| Formula | Space group | System | observed | Functional | Remark | Result |
|---|---|---|---|---|---|---|
| CdAu2Sn | F-43m | - | - | PET-OMat-S (machine-learned potential) | without LO-TO splitting | ω_max(Γ) 103 cm-1 |
| wurtzite gallium phosphide | - | +0.5% uniaxial strain along [1-100] | unstrained GaP (sphalerite, F-43m): refractive index = 3.37; unstrained GaP (zincblende, F-43m): electronic permittivity = 9.09 (300 K) | GGA-PBEsol | doubtful | orientationally averaged electronic relative permittivity εr,∞ 10.38; mean long-wavelength refractive index 3.223 |
| trigonal Cs3Sb2Br9 | P-3m1 | +1% uniaxial strain along [1-100] | - | GGA-PBE | - | energy difference ΔE with respect to the unstrained lattice 0.132 meV atom⁻¹; uniaxial stress σ (positive in tension) 0.104 GPa |
| Co₃Cu | P6̄m2 | - | - | RPBE | - | magnetic moment per atom 1.21 μB per atom |